Computed values

perovskite CaTiO3 with 1 La for Ca and 1 Sc for Ti in 8 formula units, one quasi-random cell, stress-free, space group P1, pseudocubic axes a ≤ b ≤ c
functional: LDA
remark: not checked against measurements; the perovskite cell's tilts and polarity may come from its cation order; functionals disagree on how polar it is; the cell is polar, so this may be a frozen ferroelectric's response; includes local shifts around the defects
point-charge polarization with formal ionic charges: 1.5 μC cm⁻²

perovskite SrZrO3 with 1 Nb for Zr and 1 N for O in 8 formula units, lowest arrangement found, stress-free, space group P1, pseudocubic axes a ≤ b ≤ c
functional: PBEsol
remark: not checked against measurements; the cell is polar, so this may be a frozen ferroelectric's response; includes local shifts around the defects
point-charge polarization with formal ionic charges: 4.7 μC cm⁻²

perovskite BaZrO3 with 2 Y substituting for Ba and 1 Ba vacancy per 8 formula units, energetically lowest arrangement found, zero-stress geometry, Pmm2, pseudocubic a ≤ b ≤ c (a shortest, c longest)
functional: r²SCAN+rVV10
remark: not checked against measurements; the cell is polar, so this may be a frozen ferroelectric's response; includes local shifts around the defects
point-charge polarization with formal ionic charges: 18.8 μC cm⁻²

Sr4Ti3O10 in the Ruddlesden-Popper structure with 1 substitutional Pb on the Sr sublattice per 2-formula-unit cell, σ = 0, SG P1, aristotype RP axes, a ≤ b
functional: LDA
remark: not checked against measurements; the cell is polar, so this may be a frozen ferroelectric's response; includes local shifts around the defects
point-charge polarization with formal ionic charges: 4.5 μC cm⁻²

anatase cell of 16 TiO2 units with 1 Y and 1 P occupying Ti positions, zero-stress geometry in Pm, lowest-energy atomic arrangement found, directions of the perfect anatase cell, taking a ≤ b
functional: PBEsol
remark: not checked against measurements; the cell is polar, so this may be a frozen ferroelectric's response; includes local shifts around the defects
point-charge polarization with formal ionic charges: 5.8 μC cm⁻²

perovskite BaTiO3 with 1 C for Ti in 8 formula units, stress-free, space group R3m, pseudocubic axes a ≤ b ≤ c
functional: PBEsol
remark: not checked against measurements; functionals give different forms of the perovskite cell; the cell is polar, so this may be a frozen ferroelectric's response; includes local shifts around the defects
point-charge polarization with formal ionic charges: 39.4 μC cm⁻²

superlattice of alternating (001) layers of anatase TiO2 and HfO2, m = 5, n = 1 alternating cation planes, relaxed to zero stress, C2, ideal anatase axes, a ≤ b
functional: PBEsol
remark: not checked against measurements; functionals disagree on whether it's polar; the cell is polar, so this may be a frozen ferroelectric's response; its symmetry isn't settled
point-charge polarization with formal ionic charges: 1.8 μC cm⁻²

8-formula-unit perovskite BaZrO3 cell containing 2 Er in place of Zr and 1 vacant O site, energetically lowest arrangement found, zero-stress geometry, Pmm2, pseudocubic a ≤ b ≤ c (a shortest, c longest)
functional: PBEsol
remark: not checked against measurements; the cell is polar, so this may be a frozen ferroelectric's response; includes local shifts around the defects
point-charge polarization with formal ionic charges: 2.2 μC cm⁻²

(Er, Ta) co-doped rutile TiO2 with 1 Er and 1 Ta on Ti sites in 16 formula units, lowest-energy configuration in the search, zero-stress geometry, symmetry Cm, a ≤ b along the parent rutile axes
functional: r²SCAN+rVV10
remark: not checked against measurements; the rutile cell can't hold a distortion that may lower it; functionals disagree on how polar it is; the cell is polar, so this may be a frozen ferroelectric's response; undoped rutile TiO2 comes out much too soft; includes local shifts around the defects
point-charge polarization with formal ionic charges: 7.2 μC cm⁻²

Ba5Ti4O13 in the Ruddlesden-Popper structure, stress-free, space group Fmm2, the ideal Ruddlesden-Popper cell's axes a ≤ b
functional: LDA
remark: not checked against measurements; the cell is polar, so this may be a frozen ferroelectric's response
point-charge polarization with formal ionic charges: 11.2 μC cm⁻²

perovskite BaTiO3:La,Ga (2 La_Ba + 2 Ga_Ti per 8 f.u.), single SQS, zero stress, space group Cm, pseudocubic a ≤ b ≤ c
functional: LDA
remark: not checked against measurements; the cell is polar, so this may be a frozen ferroelectric's response; includes local shifts around the defects
point-charge polarization with formal ionic charges: 8.7 μC cm⁻²

(110)-stacked superlattice of perovskite-structured SrTiO3 and SrZrO3, 2/2 superlattice, fully relaxed, space group Pc, pseudocubic axes with a ≤ b
functional: LDA
remark: not checked against measurements; the cell is polar, so this may be a frozen ferroelectric's response; omits the quantum motion that keeps real SrTiO3 non-polar
point-charge polarization with formal ionic charges: 11.5 μC cm⁻²

(110)-stacked superlattice of perovskite-structured BaTiO3 and BaZrO3, 2 and 2 cation planes in turn, stress-free, space group Pma2, pseudocubic axes a ≤ b
functional: LDA
remark: not checked against measurements; the cell is polar, so this may be a frozen ferroelectric's response
point-charge polarization with formal ionic charges: 14.7 μC cm⁻²

perovskite CaTiO3 with 2 Na for Ca and 2 Nb for Ti in 8 formula units, one quasi-random cell, stress-free, space group P1, pseudocubic axes a ≤ b ≤ c
functional: PBEsol
remark: not checked against measurements; the perovskite cell's tilts and polarity may come from its cation order; the cell is polar, so this may be a frozen ferroelectric's response; includes local shifts around the defects
point-charge polarization with formal ionic charges: 18.5 μC cm⁻²